Computed values

TaPd9Zn2 (P4/mmm) was studied in HSE06, where its mean density of states in a window of roughly ±0.4 eV centred on E$_{F}$ equals 0.490 states/eV per atom. Within r2SCAN, a neutral La vacancy (site 3 of 5) in MgLa14Bi (P4/mmm) (32-atom cell) is found to have a mean density of states in a window of roughly ±0.4 eV centred on E$_{F}$ of 1.415 states/eV per atom. Neutral antisite Mo on the Nb sublattice in MoW$_{6}$Nb (P4/mmm) (32-atom cell) was studied in r2SCAN, where its mean density of states in a window of roughly ±0.4 eV centred on E$_{F}$ equals 0.404 states/eV per atom. Al$_{2}$Rh (P$\bar{6}$2m) was studied in rMS-RPBEl, where its mean density of states in a window of roughly ±0.4 eV centred on E$_{F}$ equals 0.291 states/eV per atom. Within TM, PtPS (P2$_{1}$3) is found to have a mean density of states in a window of roughly ±0.4 eV centred on E$_{F}$ of 0.487 states/eV per atom. Within r2SCAN+SOC, Si substituting for Sb (next to 4 Sb and 6 Zr) in Zr3Sb4 (I4/mmm) (12.5% Si) is found to have a mean density of states in a window of roughly ±0.4 eV centred on E$_{F}$ of 0.486 states/eV per atom. A Zn substitutional on Ga in Sn$_{4}$GaMg$_{3}$ (Pmmm) (1 in 4) was studied in r2SCAN-L (remark: doubtful), where its mean density of states in a window of roughly ±0.4 eV centred on E$_{F}$ equals 0.392 states/eV per atom. Within LDA, Ge substituting for Al (12-fold site) in YCoAl5 (P4/mmm) (1 in 20) (remark: doubtful: the k-mesh, or the interpolation on it, may be too coarse) is found to have a mean density of states in a window of roughly ±0.4 eV centred on E$_{F}$ of 0.343 states/eV per atom. Cu$_{2}$VTa$_{3}$ (Amm2) was studied in PBEsol, where its mean density of states in a window of roughly ±0.4 eV centred on E$_{F}$ equals 0.798 states/eV per atom and its energy relative to the composition-weighted average of V$_{2}$Cu and Ta$_{2}$Cu in their Fmmm forms equals 28.90 meV atom⁻¹. A neutral In vacancy in Mg2Ni3In (P63/mmc) (36-atom cell) was studied in HISS, where its mean density of states in a window of roughly ±0.4 eV centred on E$_{F}$ equals 0.400 states/eV per atom. A neutral C vacancy (next to 4 Hf and 2 Ta) in Ta$_{2}$Hf$_{2}$C$_{3}$N (Pmmm) (32-atom cell) was studied in mBEEF, where its mean density of states in a window of roughly ±0.4 eV centred on E$_{F}$ equals 0.269 states/eV per atom. Within AM05, a Cd substitutional on Cu in rhombohedral CuLaO$_{3}$ (12.5% Cd) is found to have a mean density of states in a window of roughly ±0.4 eV centred on E$_{F}$ of 0.264 states/eV per atom. ZnC (P63/mmc) was studied in LDA, where its mean density of states in a window of roughly ±0.4 eV centred on E$_{F}$ equals 0.140 states/eV per atom. VSi2 (I4/mmm) was studied in PBEsol, where its mean density of states in a window of roughly ±0.4 eV centred on E$_{F}$ equals 0.428 states/eV per atom. Within HSE06, PdPt$_{2}$Ge (Fmmm) is found to have a mean density of states in a window of roughly ±0.4 eV centred on E$_{F}$ of 0.208 states/eV per atom. Neutral antisite Si on the Ir sublattice (site 1 of 3) in Ir$_{4}$TaCa$_{2}$Si$_{3}$ (P$\bar{4}$m2) (30-atom cell) was studied in vdW-DF-cx, where its mean density of states in a window of roughly ±0.4 eV centred on E$_{F}$ equals 0.523 states/eV per atom. D019 Ir$_{3}$W was studied in HSEsol, where its mean density of states in a window of roughly ±0.4 eV centred on E$_{F}$ equals 0.425 states/eV per atom. A neutral Ta vacancy (next to 6 Ir, 5 Si, 2 Ta and 2 Zr) in Ir$_{4}$Ta$_{3}$ZrSi$_{4}$ (Pm) (24-atom cell) was studied in r2SCAN, where its mean density of states in a window of roughly ±0.4 eV centred on E$_{F}$ equals 0.474 states/eV per atom. Within OFR2, an Al substitutional on Si (site 2 of 2) in Nb$_{2}$ZrSi$_{2}$C$_{5}$ (P3m1) (1 in 8) is found to have a mean density of states in a window of roughly ±0.4 eV centred on E$_{F}$ of 0.260 states/eV per atom. Nb$_{2}$TaC$_{3}$ (C2/m) was studied in HISS, where its mean density of states in a window of roughly ±0.4 eV centred on E$_{F}$ equals 0.257 states/eV per atom. Within HSE03, Zn substituting for Mg in MgCu5 (P6/mmm) (1 in 6) is found to have a mean density of states in a window of roughly ±0.4 eV centred on E$_{F}$ of 0.283 states/eV per atom. A neutral N vacancy (site 1 of 3) in WNb$_{5}$C$_{3}$N$_{3}$ (P3m1) (48-atom cell) was studied in mBEEF, where its mean density of states in a window of roughly ±0.4 eV centred on E$_{F}$ equals 0.357 states/eV per atom. Within HSE06, a neutral Rh vacancy in RhLaGe$_{2}$ (Cmcm) (32-atom cell) is found to have a mean density of states in a window of roughly ±0.4 eV centred on E$_{F}$ of 0.404 states/eV per atom. A P substitutional on C in In$_{2}$La$_{6}$CO (Fm$\bar{3}$m) (1 in 4) was studied in r2SCAN+rVV10, where its mean density of states in a window of roughly ±0.4 eV centred on E$_{F}$ equals 0.514 states/eV per atom.